Calculations on the reaction OH* + BuSH → SBu* + H2O (BuSH = butanethiol) on hydroxylated m-ZrO2(-111) surface (4.5 bridging OH/nm²) (in-plane cell area 1.33 nm², pressure of the gas 10 Pa) with transition-state theory on optB88-vdW//r2SCAN+rVV10 (remark: r2SCAN+rVV10 missed its lab check on sticking probabilities; no saddle was found) yield a log10 of the reactive sticking probability at 250 °C of -0.5.

With transition-state theory on rev-vdW-DF2//r2SCAN+rVV10, we obtain for the reaction Mo(PhEt)2 → C16H19Mo* + H* (by C-H scission; Mo(PhEt)2 = bis(ethylbenzene)molybdenum) at a full inhibitor layer of bis(dimethylamino)dimethylsilane (bound by SiMe2(NMe2)2 → SiC4H12N* + C2H6N*; 1.3 per nm²) on bare tungsten(110) (in-plane cell area 1.48 nm², pressure of the gas 10 Pa) (remark: not checked against measurements; a structure isn't fully relaxed; the inhibitors move aside, over an unknown barrier; with estimated vibrations) a log10 of the reactive sticking probability at 250 °C of -10.9.

Calculations on the reaction Ru(EtCp)2 → C14H17Ru* + H* (by C-H scission, on the surface's metal atoms; Ru(EtCp)2 = bis(ethylcyclopentadienyl)ruthenium) at a full inhibitor layer of butanethiol (bound by BuSH → C4H9S* + ½ H2; 5.6 per nm²) on bare TiN(100) (1.78 nm² cell, gas at 10 Pa) with transition-state theory on rev-vdW-DF2//r2SCAN+rVV10 (remark: not checked against measurements; from a constrained structure, not a true saddle; the inhibitors move aside, over an unknown barrier; the reference layer relaxed to a lower form; with estimated vibrations) yield a log10 of the reactive sticking probability at 250 °C of -41.8.

With transition-state theory on HSE06-D3(BJ)//r2SCAN+rVV10, we obtain for the reaction O-H* + Ti(NMe2)4 → O-Ti(NMe2)3* + HNMe2 (Ti(NMe2)4 = tetrakis(dimethylamido)titanium) on a-TiO2 with a surface OH coverage of 4.1 per nm² (in-plane cell area 1.46 nm², pressure of the gas 10 Pa) (remark: r2SCAN+rVV10 missed its lab check on sticking probabilities; an upper limit; no saddle was found; one patch of a glass that a learned potential made) a log10 of the reactive sticking probability at 250 °C of 0.0.

Calculations on the gas-phase oxygen atom transfer reaction RhCl(CO) + N2O → RhOCl(CO) + N2 with transition-state theory with Eckart tunneling on ωB97M-V//ωB97X-D3(BJ) (remark: this method missed its lab check on rates) yield a base-10 logarithm of the high-pressure-limit probability of reaction per collision at 100 °C of -16.4, a base-10 logarithm of the high-pressure-limit probability of reaction per collision at 200 °C of -13.6, a base-10 logarithm of the high-pressure-limit probability of reaction per collision at 300 °C of -11.8 and a base-10 logarithm of the high-pressure-limit probability of reaction per collision at 400 °C of -10.5.

With transition-state theory on optB88-vdW//r2SCAN+rVV10, we obtain for the reaction Ru(PhEt)(Et-chd) → Ru(PhEt)* + Et-chd (Ru(PhEt)(Et-chd) = (1-ethyl-1,4-cyclohexadiene)(ethylbenzene)ruthenium) on NH2/NH3-terminated AlN(0001), with NH2 on 3/4 and NH3 on 1/4 of the topmost Al atoms (in-plane cell area 1.00 nm², pressure of the gas 10 Pa) (remark: r2SCAN+rVV10 missed its lab check on sticking probabilities; a lower path may exist; an upper limit; from a constrained structure, not a true saddle; the polar slab has an unscreened field; with estimated vibrations) a log10 of the reactive sticking probability at 250 °C of -18.2.

Calculations on the gas-phase ligand-exchange reaction RhH(CO)4 + SiH2Cl2 → RhCl(CO)4 + SiH3Cl with transition-state theory with Eckart tunneling on ωB97M-V//ωB97X-D3(BJ) (remark: not checked against measurements; part of the path wasn't followed, so the barrier may be higher) yield a base-10 logarithm of the high-pressure-limit probability of reaction per collision at 100 °C of -24.4, a base-10 logarithm of the high-pressure-limit probability of reaction per collision at 200 °C of -20.3, a base-10 logarithm of the high-pressure-limit probability of reaction per collision at 300 °C of -17.6 and a base-10 logarithm of the high-pressure-limit probability of reaction per collision at 400 °C of -15.7.

Calculations on the gas-phase reaction SiF4 + CH3OH → SiF3OCH3 + HF with transition-state theory with Eckart tunneling on ωB97M-V//ωB97X-D3(BJ) (remark: this method missed its lab check on rates) yield a base-10 logarithm of the high-pressure-limit probability of reaction per collision at 100 °C of -14.9, a base-10 logarithm of the high-pressure-limit probability of reaction per collision at 200 °C of -12.7, a base-10 logarithm of the high-pressure-limit probability of reaction per collision at 300 °C of -11.3 and a base-10 logarithm of the high-pressure-limit probability of reaction per collision at 400 °C of -10.2.

With transition-state theory on rev-vdW-DF2//r2SCAN+rVV10, we obtain for the reaction Ru(PhEt)(Et-chd) → Ru(PhEt)* + Et-chd* (Ru(PhEt)(Et-chd) = (1-ethyl-1,4-cyclohexadiene)(ethylbenzene)ruthenium) at a full inhibitor layer of trimethoxy(propyl)silane (bound by Si(nPr)(OMe)3 → SiC6H15O3* + ½ H2; 1.9 per nm²), less one molecule per cell, on bare ruthenium(0001) (in-plane cell area 1.57 nm², pressure of the gas 10 Pa) (remark: not checked against measurements; an upper limit; with estimated vibrations) a log10 of the reactive sticking probability at 250 °C of 0.0.

With transition-state theory on HSE06-D3(BJ)//r2SCAN+rVV10, we obtain for the reaction MoF6 → MoF5* + F* at a full inhibitor layer of bis(dimethylamino)dimethylsilane (bound by SiMe2(NMe2)2 + H* → SiC4H12N* + C2H7N; 1.8 per nm²) on a-Al2O3 with a surface OH coverage of 7.2 per nm² (in-plane cell area 1.11 nm², pressure of the gas 10 Pa) (remark: not checked against measurements; from a constrained structure, not a true saddle; its electronic state is in doubt; one patch of a glass that a learned potential made; other bonds change too; the slab has a lower form; the top may be a constrained point on the way into the layer; with estimated vibrations) a log10 of the reactive sticking probability at 400 °C of -3.5.

With transition-state theory with Eckart tunneling on ωB97M-V//ωB97X-D3(BJ), we obtain for the gas-phase protolysis Rh(C2H4)2(acac) + HCOOH → Rh(C2H4)2(HCOO) + Hacac (Hacac: acetylacetone (enol), acac: acetylacetonate) (remark: this method missed its lab check on rates) a base-10 logarithm of the high-pressure-limit probability of reaction per collision at 100 °C of -5.1, a base-10 logarithm of the high-pressure-limit probability of reaction per collision at 200 °C of -4.9, a base-10 logarithm of the high-pressure-limit probability of reaction per collision at 300 °C of -4.9 and a base-10 logarithm of the high-pressure-limit probability of reaction per collision at 400 °C of -5.0.

Calculations on the gas-phase addition MoO2F2 + SiH4 → MoO(SiH3)(OH)F2 with transition-state theory with Eckart tunneling on ωB97M-V//ωB97X-D3(BJ) (remark: not checked against measurements; may be far slower at low pressure) yield a base-10 logarithm of the high-pressure-limit probability of reaction per collision at 100 °C of -26.6, a base-10 logarithm of the high-pressure-limit probability of reaction per collision at 200 °C of -21.9, a base-10 logarithm of the high-pressure-limit probability of reaction per collision at 300 °C of -18.8 and a base-10 logarithm of the high-pressure-limit probability of reaction per collision at 400 °C of -16.5.

With transition-state theory on r2SCAN+rVV10, we obtain for the reaction MoCl5 → MoCl4* + Cl* at a full inhibitor layer of 2,2,6,6-tetramethyl-3,5-heptanedione (enol) (bound by Hthd → C11H19O2* + ½ H2; 1.3 per nm²), less one molecule per cell, on bare molybdenum(110) (in-plane cell area 1.54 nm², pressure of the gas 10 Pa) (remark: not checked against measurements; an upper limit; with estimated vibrations) a log10 of the reactive sticking probability at 400 °C of 0.0.

Calculations on the gas-phase reaction Hf(CH3)2Cp2 + Si(OH)(NH2)3 → Hf(OSi(NH2)3)(CH3)2Cp + CpH (second reactant: a molecular model of a silanol on nitride; surface modeled: silicon nitride) with transition-state theory with Eckart tunneling on ωB97M-V//ωB97X-D3(BJ) (remark: not checked against measurements; part of the path wasn't followed, so the barrier may be higher) yield a base-10 logarithm of the high-pressure-limit probability of reaction per collision at 100 °C of -15.3, a base-10 logarithm of the high-pressure-limit probability of reaction per collision at 200 °C of -13.7, a base-10 logarithm of the high-pressure-limit probability of reaction per collision at 300 °C of -12.6 and a base-10 logarithm of the high-pressure-limit probability of reaction per collision at 400 °C of -11.8.

Calculations on the reaction [C4H10O3Si]H* + HfCl4 → [C4H10O3Si]HfCl3* + HCl at a full inhibitor layer of butyltrihydroxysilane (bound by Si(nBu)(OH)3 + NH2* → SiC4H11O3* + NH3; 3.4 per nm²), less one molecule per cell, on non-crystalline Si3N4 with 4.3 surface NH2 and 4.3 surface NH per square nanometer (in-plane cell area 1.16 nm², pressure of the gas 10 Pa) with transition-state theory on HSE06-D3(BJ)//r2SCAN+rVV10 (remark: not checked against measurements; its edge-sharing tetrahedra may be unusually reactive; no saddle was found; one patch of a glass that a learned potential made; the products lie above the transition state; the reference layer relaxed to a lower form; the slab has a lower form; with estimated vibrations) yield a log10 of the reactive sticking probability at 250 °C of 0.0.

With transition-state theory on rev-vdW-DF2//r2SCAN+rVV10, we obtain for the reaction [C2H3O2]H* + Hf(NMe2)4 → [C2H3O2]Hf(NMe2)3* + HNMe2 (Hf(NMe2)4 = tetrakis(dimethylamido)hafnium) at a full inhibitor layer of acetic acid (bound by AcOH + OH* → C2H3O2* + H2O; 3.9 per nm²) on amorphous Ta2O5 with 4.7 OH per nm² (1.27 nm² cell, gas at 10 Pa) (remark: not checked against measurements; an upper limit; one patch of a glass that a learned potential made; the slab has a lower form; with estimated vibrations) a log10 of the reactive sticking probability at 250 °C of 0.0.